F-43m CdTe containing 2.3×10²⁰ cm⁻³ of Br_Te defects (1.56% of Te sites), periodic dopant array, charge state q = 0, cell fixed to the undoped r2SCAN+rVV10 lattice, no SOC
functional: TASK on r²SCAN geometries
remark: the same calculation in HSE06 missed its lab check
Fermi level above the valence band edge: 2.580 eV
rise of the absorption edge: 0.669 eV
optical effective mass of the electrons: 0.304 m_e
unscreened plasma energy: 1.01 eV

AlN(0001) with 75% F coverage relative to the top-layer Al sites, C atom (bonded to 3 H and C; C-C 1.48 Å) of intact adsorbed acetylacetone (enol), surface coverage 1.00 nm⁻²
functional: PBEsol ΔSCF on r²SCAN+rVV10 geometries
remark: its lab check passed, but had no case like this; the slab has an unscreened polarization field; the slab's own field lowers the top's lines by roughly 0.55 eV against the substrate's; a bond of the surface opens
core-level C 1s binding energy (from the vacuum level of the adsorbate-free surface, calibrated to one measured line): 291.25 eV

Si DB (N_3 back-bonds) with added H, Si3N4 on polar GaN, near-interface, 5.1 Å from the N-face GaN (000-1) interface (interface 2) into the amorphous Si3N4
functional: r2SCAN
remark: one site in one model; a lower structure may be missing; not checked against measurements
binding energy (positive if bound) relative to interstitial H 1.8 Å into the amorphous Si3N4 (Fermi level at mid-gap of GaN): -0.02 eV
binding energy (positive if bound) relative to interstitial H 1.8 Å into the amorphous Si3N4 (Fermi level at the CBM of GaN): 1.16 eV

WSe2 multilayer of 5 layers stacked AbA BaB AcA CaC AcA, stacking sequence read from the bottom up, capital letters denote anions
functional: rev-vdW-DF2
remark: not checked against measurements; sensitive to the choice of valence shells
interlayer binding energy (per interface): 22.95 meV/Å²

otherwise H-passivated C(110) diamond surface, reaction H(g) + CH3* → CH4(g) (abstraction by a radical) at a surface C atom, H on an adjacent C, 1.07 nm² surface cell
functional: HSE06-D3(BJ)//r²SCAN+rVV10
remark: not checked against measurements
adsorption energy before reaction (negative if bound): 0.00 eV
reaction energy (from the separated reactants to the separated products): -1.78 eV
reaction energy (from the separated reactants to the adsorbed products, before desorption): -1.94 eV
desorption energy of the gaseous product: 0.16 eV

amorphous indium zinc oxide with an atomic In:Zn ratio of 1:2, Zn atom (bonded to 4 O; 2.88 Å from the defect) at an O vacancy holding one H (charge -1; as H on metal; the missing O was bonded to 2 In and 2 Zn; nearest metals Zn at 1.9 Å, In at 2.1 Å, Zn at 2.4 Å, In at 2.5 Å and Zn at 2.9 Å)
functional: HSE06 on r²SCAN geometries
remark: such values missed their lab check; a learned potential made the glass; it may ionize in a larger cell; metals trap two of the electrons, and in HSE06 such forms are almost never as stable as charge +1; includes a lasting rearrangement of the glass
quadrupole coupling C_Q of ⁶⁷Zn: 21.0 MHz

additional aluminum atom in the amorphous La2Hf2O7 matrix, q = +3 e, Fermi level in mid-gap, arithmetic mean over the global-minimum sites of the cells
functional: DD-PBE0 on r²SCAN geometries
remark: not checked against measurements; a learned potential made the glass
solution energy (against a free Al atom): -7.37 eV

gas-phase dissociative electron attachment e⁻ + WCl4(OiPr)2 → WCl3(OiPr)2 + Cl⁻
functional: PBE0-D3(BJ)//ωB97X-D3(BJ)
remark: not checked against measurements
thermochemical threshold energy at 0 K: -0.88 eV

reaction IrCp(CO)2* → Ir(cyclo[CCHCHCHCH])(CO)2* + H* on Ir(111) precovered with 5.6 CO per nm², surface cell area 1.61 nm²
functional: harmonic transition-state theory on rev-vdW-DF2
remark: this method missed its lab check on clean surfaces' barriers; an adsorbate's ring lies on the surface, and has nearly left its metal; may be too fast, as any rise to the separated fragments isn't counted
log10 of the forward rate constant in s⁻¹ (200 °C): 7.9
log10 of the forward rate constant in s⁻¹ (300 °C): 8.9
log10 of the forward rate constant in s⁻¹ (400 °C): 9.7

wurtzite Zn0.67Mg0.33O doped with Al (4.17% of cation sites), charge-compensated by cation vacancies (2.08% of cation sites), 0 GPa, one Zn29Mg16Al2O48 quasirandom supercell, spatially uniform +P to −P switching through P6_3/mmc
functional: LDA
spontaneous polarization (half the charge switched along c): 84.1 μC/cm²

bare Ge(100), with buckled dimers (p(2×2)), Co atom (bonded to 7 C, and to Ge of the surface) of intact adsorbed CoCp(CO)2, coverage 0.78 per nm²
functional: r²SCAN on r²SCAN+rVV10 geometries
remark: less sure, as electrons probably drifted into a level that the hole pulls down
Bader charge of Co (with the core hole, counting its charge): 0.44 e
adsorbate's gain of Bader electrons with the core hole (which overstates the charge transfer): 0.55

wurtzite GaN [P63mc], Mg_Ga–F_i complex, charge 0, atom: N with 1 F at 1.51 Å and 3 Ga at 1.96 to 2.01 Å, 1.5 Å from the defect
functional: HSE06 ΔSCF on r²SCAN geometries
remark: such values missed their lab check
core-level N 1s binding-energy shift (relative to the perfect crystal): 2.59 eV

alpha-Ga2O3, Zn_i, defect charge +2, conc. 1E20 cm-3, w/o free-carrier scattering, directional avg.
functional: r²SCAN + T-matrix and Boltzmann transport
remark: this method missed its lab check on dopants that give free carriers; the defect's scattering is probably a little low
lattice thermal conductivity at 300 K (free paths limited by boundaries to 20 nm): 5.06 W/(m K)
lattice thermal conductivity at 300 K (free paths limited by boundaries to 100 nm): 7.42 W/(m K)
lattice thermal conductivity at 300 K (free paths limited by boundaries to 1000 nm): 10.8 W/(m K)

SiH2(NHtBu)2 adsorbed on bare Cu2O(111), coverage 0.81 per nm², intact
functional: r²SCAN+rVV10
remark: not checked against measurements; at best metastable, as a reacted form is lower in r2SCAN+rVV10
adsorption energy (negative if bound): -2.07 eV

β-Si3N4(0001) with NH2 and NH coverages of 6.0 and 6.0 nm⁻², band of the Si-N stretch of NH2 bonded to Si (mixed with the Si-N stretch of NH2 bonded to Hf and Si; 2 modes per cell) at the reacting site before the step N-HfCl2(NH2)* + NH3 → N-HfCl(NH2)2* + HCl (earlier: HfCl4 binds at N-H and loses Cl as HCl, then NH3 replaces the grafted group's Cl with NH2, releasing HCl), cell area 1.5 nm²
functional: rev-vdW-DF2
remark: not checked against measurements; less sure, as it couples to atoms that were held
infrared intensity (per cell, field normal to the surface): 54 km/mol

the gas-phase insertion RuF5 + SiCl2 → Ru(SiCl2F)F4
functional: CCSD(T)//ωB97X-D3(BJ)
remark: the same calculation in ωB97M-V missed its lab check on transition metals' reaction enthalpies; a species has a lower, rearranged form
reaction enthalpy at 298 K: -442.9 kJ/mol

bare, unpassivated (100) TiN, reacted BuPO3H2 (split into C4H10O3P (on Ti) and H (on Ti)), surface coverage 0.56 nm⁻²
functional: r²SCAN on r²SCAN+rVV10 geometries
remark: other products may be lower
work function with the adsorbate: 3.16 eV

bare rutile GeO2(110) slab, etch step PF3(g) → F (on 1 Ge) + PF2 (on 1 O) (PF3 breaking its P-F bond), 1.07 nm² surface cell
functional: RPBE//r²SCAN+rVV10
remark: not checked against measurements; sensitive to the slab's thickness
activation barrier (from the adsorbed state): 0.72 eV
transition-state energy (relative to the separated reactants): 0.94 eV
reverse barrier: 1.28 eV
overall barrier (largest rise from any state to a later one): 0.94 eV

monoclinic YAl3N4 [Cm], Rh_Y, alloy with ordered site occupancies
functional: r²SCAN with HSE06 band edges
remark: less sure for a partly filled d or f shell; a charge may not be stable; an unsure finite-size correction; the host's gap may be too narrow
transition level above valence band (-2/-3): 3.71 eV
transition level below conduction band (-2/-3): 0.00 eV

clean Co(0001) surface, Cl atom (bonded to 3 Co of the surface) of the adsorbed product of the step AlCl3 → AlCl2* + Cl*, surface coverage 1.19 nm⁻²
functional: RPBE ΔSCF on r²SCAN+rVV10 geometries
remark: its lab check passed, but had no case like this; the product may have lower forms
core-level Cl 2p3/2 binding energy (from the Fermi level, calibrated to one measured line): 198.69 eV

amorphous In-Ga-Zn oxide (In:Ga:Zn = 1:2:1), O atom (bonded to 2 In and 2 Ga; 3.63 Å from the defect) at an O vacancy (charge +2; the missing O was bonded to 2 In, 1 Ga and 1 Zn; nearest metals In at 2.3 Å, In at 2.5 Å, Ga at 2.5 Å, Zn at 2.5 Å and In at 3.3 Å)
functional: HSE06 on r²SCAN geometries
remark: such values missed their lab check; a learned potential made the glass
quadrupole coupling C_Q of ¹⁷O: 2.37 MHz

polar orthorhombic (Pca21) HfO2 with Sc on 12.5% of the cation sites and compensating vacancies on 3.12% of the O sites, +2% biaxially strained (001) film, disorder represented by a single Hf28Sc4O62 SQS, concerted polarization flip along the tetragonal pathway
functional: LDA
remark: not checked against measurements; the tetragonal structure is distorted
switching barrier: 76.6 meV per formula unit
energy of the reversed state relative to the start, with the dopants left in place: 37.9 meV per formula unit
spontaneous polarization (half the charge switched along c): 46.9 μC/cm²

the product complex of the gas-phase protolysis Nb(N(CH3)2)5 + HCOOH → Nb(N(CH3)2)4(HCOO) + HN(CH3)2, singlet
functional: ωB97X-D3(BJ)
Nb-N distance (bond that the reaction breaks): 2.47 Å
Nb-N Mayer bond order (bond that the reaction breaks): 0.32
H-O distance (bond that the reaction breaks): 1.89 Å
H-O Mayer bond order (bond that the reaction breaks): 0.11
Nb-O distance (bond that the reaction forms): 2.12 Å
Nb-O Mayer bond order (bond that the reaction forms): 0.52

gas-phase oxidative addition Rh(MeCp) + CH3OH → RhH(CH3O)(MeCp)
functional: transition-state theory with Eckart tunneling on PBE0-D3(BJ)//ωB97X-D3(BJ)
remark: the same calculation in ωB97M-V missed its lab check on rates; needs a change of spin, so may be far slower; another path, which needs no crossing of spins, may set the rate; may be far slower at low pressure
log10 of the rate constant in cm³ molecule⁻¹ s⁻¹ (100 °C, singlet path, high-pressure limit): -15.7
log10 of the rate constant in cm³ molecule⁻¹ s⁻¹ (200 °C, singlet path, high-pressure limit): -15.7
log10 of the rate constant in cm³ molecule⁻¹ s⁻¹ (300 °C, singlet path, high-pressure limit): -15.6
log10 of the rate constant in cm³ molecule⁻¹ s⁻¹ (400 °C, singlet path, high-pressure limit): -15.5

rhombohedral InGaZnO4 (R3m) with V substituting for 11.1% of the Zn (1.4×10²¹ dopants per cm³), crystal with separate Ga and Zn layers, neutral dopants in a periodic supercell, undoped r2SCAN lattice parameters, without SOC
functional: TASK on r²SCAN geometries
remark: not checked against measurements
mean energy of the third-lowest majority-spin V d level in the conduction band (above the valence band edge): 5.30 eV
bottom of the third-lowest majority-spin V d level in the conduction band (above the valence band edge): 5.00 eV
top of the third-lowest majority-spin V d level in the conduction band (above the valence band edge): 5.56 eV
filling of the third-lowest majority-spin V d level in the conduction band: 0.0 %
share on V of the third-lowest majority-spin V d level in the conduction band: 57 %

trigonal Pd2Al3 [P-3m1], unsupported (11-20) film with a thickness of 0.63 nm, made, thickness of 3 atomic planes
functional: RPBE on rescaled r²SCAN geometries
remark: this method missed its lab check on elements' work functions
work function: 4.47 eV

α-cristobalite SiO2(101) with 4.9 single silanols per nm², reaction Zr-O-H* + TiCl4 → Zr-O-TiCl3* + HCl (next cycle's ligand exchange; following O-H* + ZrCl4 → O-ZrCl3* + HCl and then O-ZrCl3* + H2O → O-ZrCl2(OH)* + HCl and then O-ZrCl2(OH)* + H2O → O-ZrCl(OH)2* + HCl and then O-ZrCl(OH)2* + H2O → O-Zr(OH)3* + HCl; the grafted Zr is bonded to one O and one OH of the surface), 1.63 nm² cell
functional: r²SCAN+rVV10
remark: other bonds change too
length of the new Ti-O bond in the product: 1.74 Å

substitutional Cl on the O site in amorphous In-Ga-O (In:Ga = 1:2), in place of an O atom that was bonded to four Ga atoms at 1.88, 1.94, 2.03 and 2.07 Å
functional: r2SCAN
remark: a learned potential made the glass; not checked against measurements; one site in one model; includes a lasting rearrangement of the glass
reaction energy of filling the O vacancy (negative if favourable) (from ½Cl2, charge 0 when empty and +1 when filled, Fermi level at the conduction band minimum): -1.04 eV
reaction energy of filling the O vacancy (negative if favourable) (from ½Cl2, charge +2 when empty and +1 when filled, Fermi level at the conduction band minimum): -1.10 eV

Si3H8(ads) on NbSi2(10-12) with Si termination and a precoverage of 13.7 Si/nm², surface cell area 1.53 nm²
functional: optB88-vdW//rev-vdW-DF2
remark: the same calculation in rev-vdW-DF2 missed its lab check on clean surfaces; the layer has a lower arrangement that the search missed
adsorption energy (negative if bound): -0.71 eV

interstitial O near the interface of SiO2 on Si0.75Ge0.25(001) strained to Si, 1.9 Å into the amorphous SiO2 from interface 1, bonded to 1 Ge + 2 Si at charge +1, bonded to 2 Si at charge -2
functional: HSE06
remark: one site in one model; one charge is only metastable; not converged with the cell's size; this method missed its lab check
vertical level above valence band of Si0.75Ge0.25 (charge -2 to -1): 0.96 eV
relaxation energy after the vertical transition (charge -2 to -1): 0.30 eV
mass-weighted displacement ΔQ between the charge states (-1/-2): 3.8 amu^½ Å

aqueous reaction H5FO9Si6 (SMILES F[Si]12O[SiH]3O[SiH]4O[SiH](O3)O[SiH](O[SiH](O4)O1)O2) + H2O → H7FO10Si6 (SMILES O[SiH]1O[SiH]2O[SiH](O1)O[SiH]1O[SiH](O2)O[Si](O)(F)O1), non-ionized species at 1 mol·L⁻¹ in pure water, solvent not modeled explicitly
functional: ωB97M-V/SMD//B3LYP-D4
remark: checked against only a few measurements
Gibbs energy of reaction at 25 °C: 9.4 kJ/mol
electronic energy of reaction: -18.9 kJ/mol

amorphous In-Ga-Zn oxide (In:Ga:Zn = 1:3:2), O atom (bonded to 2 In and 1 Ga at 1.80 to 2.13 Å), defect-free, quenched sample 6
functional: r²SCAN with semicore states
remark: such values missed their lab check; a learned potential made the glass
quadrupole coupling C_Q of ¹⁷O: 4.12 MHz